At the RPBE//rev-vdW-DF2 level, the cleavage of adsorbed SiBrI3 into adsorbed SiI3 and one Br adatom on the Si-terminated (021) face of TiSi2 in the C49 structure (lattice constants ordered a < c < b) (remark: not checked against measurements; the surface itself rearranges; an adsorbate has partly split) shows a ΔE_r (each adsorbed species calculated separately) of -0.79 eV.
According to transition-state theory on r2SCAN+rVV10, the reaction O-SiH2Me* + O3 → O-SiH2(OOOMe)* (oxidant's insertion; following O-H* + SiH3Me → O-SiH2Me* + H2; the grafted Si is bonded to one O of the surface) on alpha-cristobalite SiO2 (101) surface, single silanol coverage 4.9 /nm² (surface supercell of 1.63 nm²) (remark: not checked against measurements; a lower path may exist; one determinant describes ozone poorly) has a log10 of the rate constant in s⁻¹ from the adsorbed state at 300 °C of 5.3 and a log10 of the rate constant in s⁻¹ from the adsorbed state at 400 °C of 6.3.
At the r2SCAN ΔSCF on r2SCAN+rVV10 geometries level, a surface O atom (bonded to Ta, and to Zr of the adsorbate; accepting an H bond from O; 1.2 Å below the adsorbate-free surface's top heavy atom) beside the adsorbed product of the step O-H* + Zr(NMe2)4 → O-Zr(NMe2)3* + HNMe2 on amorphous Ta2O5 with 4.7 OH groups/nm² (θ = 0.79 nm⁻²) (remark: its lab check passed, but had no case like this; one small patch, and a learned potential made the glass; the surface is metastable, as it has a lower form; the product may have lower forms) shows a BE(O 1s) relative to E_vac of the surface prior to adsorption (single-line experimental calibration) of 534.64 eV, a ΔBE(O 1s) vs. the substrate peak of -0.59 eV, an O 1s core-level shift excluding final-state screening, relative to the same line of the substrate of -0.55 eV and a final-state contribution to the O 1s core-level shift relative to the substrate peak of -0.04 eV.
According to HSE06 at r2SCAN's lattice, Na at the Cd position paired with Ag at the Cd position in CdTe (charge 0, Cs symmetry, local vibrational mode: the highest of 4 found about its light atoms) (remark: may lie within the host's longitudinal optical band) has a vibrational wavenumber in the harmonic approximation using a cell with 64 sites and a single k point of 168 cm⁻¹.
According to r2SCAN ΔSCF on r2SCAN+rVV10 geometries, an N atom (in C11H24N3Zr; bonded to 2 C and Zr; accepting an H bond from O; one of 2 alike) of reacted ZrCp(NMe2)3 (turned into C11H24N3Zr (with H from the slab, on O)) on amorphous Al2O3 with 7.2 OH per nm² (coverage 0.45 per nm²) (remark: its lab check passed, but had no case like this; one small patch, and a learned potential made the glass; the surface is metastable, as it has a lower form; other products may be lower) has a BE(N 1s) relative to E_vac of the surface prior to adsorption (single-line experimental calibration) of 402.95 eV.
According to DD-PBE0, an interstitial N2 molecule in amorphous In-Ga-Zn oxide (In:Ga:Zn = 3:1:1) (remark: a learned potential made the glass; not checked against measurements; a lower hop is often missed; one hop doesn't show how mobile it is) has a standard deviation σ over sites neighbouring voids of the smallest energy barrier for N2 to reach another site in one jump in the 0 charge state of 0.74 eV.
At the DD-r2SCAN level, Au at the Zn position in ZnO (most favourable atomic arrangement for each defect charge) (remark: not checked against measurements) shows a trap level E_t − E_v (0/1−) of 1.97 eV, a pressure dependence of the (0/-1) level above E_V, d(E_T − E_V)/dP of 10 meV/GPa and a ∂(E_CBM − ε(0/-1))/∂P of 6 meV/GPa. In the lab, ZnO (P63mc) shows a defect level above the valence band of 450 meV, or 0.45 eV (for Au, acceptor, approximate).
According to r²SCAN, Si at the La position paired with Al at the La position in A-La2O3 (charge -1, C1 symmetry, local vibrational mode: the 6th highest of 7, mainly a stretch of O-Al) (remark: the structure may be metastable in r2SCAN) has a tilt of the defect Al atom's oscillation direction away from the c-axis of 15 degrees.
According to r2SCAN with half a core hole, an O atom (neighbours Ga at 1.80 Å (which has 4 O), Ga at 1.86 Å (6 O), Ga at 2.33 Å (5 O); 3.69 Å from the defect) at an O vacancy (charge 0; the missing O was bonded to 3 Ga; nearest metals Ga at 1.3 Å, Ga at 1.4 Å, Ga at 3.0 Å, Ga at 3.2 Å and Ga at 3.5 Å) in Ga-Zn-O in the amorphous phase (Ga:Zn at. ratio 5:1) (remark: such values missed their lab check; a learned potential made the glass; includes a lasting rearrangement of the glass) has an E_onset(with defect) − E_onset(without defect) for the same atom's O K-edge absorption of -0.49 eV and a shift in the center of gravity of the O K-edge absorption relative to the same atom without the defect of 0.01 eV.
At the DD-PBE0 on HSE06 geometries level, interstitial N paired with Nb at the Hf position in baddeleyite-type HfO2 (charge -1, spin 1/2, about C1 symmetry, nucleus: Hf with 7 O at 2.05 to 2.24 Å, 4.09 Å from the atom with the most spin) (remark: hardly checked against measurements for such a metal; this charge is never the stable one; the isotropic part lacks core polarization) shows an A_iso(¹⁷⁷Hf) of 5.90 MHz and a ¹⁷⁷Hf dipolar HFC A_dip (A∥ = A_iso + 2A_dip) of 0.55 MHz.
At the r2SCAN on HSE06 geometries level, a Co substitutional in C (Fd-3m, no. 227) (charge -1, spin 1, about C3v symmetry, nucleus: C with 4 C at 1.52 to 1.56 Å, 2.49 Å from the atom with the most spin, mean of 3 alike) shows a local spin population from Voronoi analysis of -0.004 electrons.
At the r2SCAN+rVV10 level, Ag(111) + 10.4 Br/nm² (adsorbed on the bare surface) (cell area 0.86 nm²) (remark: a rebuilt layer, which a real surface needn't reach; from a provisional projection) shows an ICOHP averaged over the bonds from added Br to its Ag neighbours (4 bonded, one or more over 0.6 Å higher than the Br) of -0.84 eV and an avg. Br-Ag ICOBI bond order (added Br bonded to 4 Ag, ≥1 of them over 0.6 Å above it) of 0.15.